Formula  System  Theory  Remark  Quadrupole coupling C_Q of ¹¹⁵In [MHz]  Field-gradient asymmetry η
InGaZnO4 in the amorphous state  In atom (with a share of the trapped electrons; neighbours O at 2.15, 2.23, 2.31, 2.31 and 2.34 Å; nearest metal In at 2.81 Å; 2.98 Å from the defect) at interstitial H (charge -1; as a hydroxyl; nearest metals Zn at 2.2 Å, Zn at 2.3 Å, Ga at 2.4 Å, In at 2.7 Å and In at 3.0 Å)  LAK on r2SCAN geometries  such values missed their lab check, which had only other elements; a learned potential made the glass; it may ionize in a larger cell; metals trap two of the electrons, and in HSE06 such forms are almost never as stable as charge +1; includes a lasting rearrangement of the glass  -324  0.31